Calculated properties

Formula  Space group  Case  Method  Remark  Result  expt.
WNa3O3F3  R3, rhombohedral  -  Hartree-Fock  -  lowest zone-center optical phonon frequency (negative if imaginary) 128.4 cm⁻¹  -
AlCuSeTe  I2_12_12_1, orthorhombic  -  r2SCAN  -  V/N 24.4 Å^3/atom  -
MoWGe2Si2  C2/m  -  r2SCAN  -  λ 0.094; electronic mean free path at room temperature 31.98 nm  -
AuPdCa2  Fm-3m, cubic  -  WC  -  electronic density of states near the Fermi level (within about 0.2 eV) 0.465 states/eV per atom; Fermi-surface average of vF 6.878 10⁵ m/s  -
Mg2Zn5S5Te2  R3m  -  PBEsol  doubtful: the gap is so narrow that the bands may be inverted  me* 0.15 m₀  -
cotunnite-type CaCl2  Pnma, orthorhombic  -  PET-MAD-S 1.6 (machine-learned potential)  -  formation energy -2.70 eV/atom  CaCl2 (Pnnm): formation enthalpy -795.4 kJ/mol (298 K)
SrKSb  F-43m, cubic  -  r2SCAN  -  formation energy -0.92 eV/atom  -
PtHfS2Se2  C2/m, monoclinic  -  r2SCAN+rVV10  -  mass density 7.467 g/cc; mean nearest-neighbour distance 2.481 angstrom; cell parameter a 12.84 angstrom; lattice constant b 3.662 angstrom; c-axis lattice parameter 6.089 angstrom; conventional unit-cell parameter β 112.3 °  -
Ag5Hf  P4/mmm, tetragonal  (001)-plane biaxial strain: -1%  r2SCAN  -  lowest zone-center optical phonon frequency (negative if imaginary) 52.37 cm⁻¹  -
cubic perovskite MgCsCl3  -  -  BLYP  -  total (electronic + ionic) dielectric constant 14.5  -
Sn2AsSe  R-3m, rhombohedral  -  r2SCAN  -  V/N 25.2 Å^3/atom  -
MgCdZn2Te4  I-4  -  PBEsol  -  V/N 30.7 Å^3/atom  -
Cs2KRbCa4Sb4  I4mm  -1% uniaxial strain along [100]  LDA  -  V/N 38.4 Å^3/atom  -
Ga3NP2  I-4m2, tetragonal  uniaxially strained by -1% along [001]  revPBE0  -  calculated Eg 1.88 eV  -
AlIn2N3  P6_3mc, hexagonal  -  HSE06  -  calculated Eg 1.53 eV  -
NiInCu2  I-4m2  on the lattice of NiAgCu2  r2SCAN  without LO-TO splitting  top zone-centre optical mode 255 cm⁻¹  -
ordered Mg0.5Cd0.25Zn0.25O  R-3m, rhombohedral  under uniaxial strain of +3% in the [0001] direction, other dimensions fixed  LDA+U  -  calculated Eg 1.72 eV  -
BiSc6Sb2S3  C2/m, monoclinic  -  r2SCAN  -  average nearest-neighbor distance around Bi (CN = 6) 2.940 angstrom; average nearest-neighbor distance around Sb (CN = 6) 2.902 angstrom  -
AuScO2  P6_3/mmc, hexagonal  -  PBEsol  -  V/N 13.5 Å^3/atom  -
CdAu3  Pm-3m, cubic  -  r2SCAN+rVV10+SOC  doubtful  Fermi-surface average of vF 10.97 10⁵ m/s  -
ordered Sn0.5Ge1.5C  P3m1, trigonal  pressure: 2.5 GPa  rSCAN  -  calculated Eg 0.00 eV  -
TiGeO4  P2_1/c, monoclinic  -  PBEsol  -  formation energy -2.41 eV/atom  -
C49 ZrSi2  -  -  r2SCAN  -  λ 0.225; electronic mean free path at room temperature 15.13 nm  -
ScAgCuIn  F-43m  -  BEEF-vdW  -  formation energy -0.26 eV/atom  -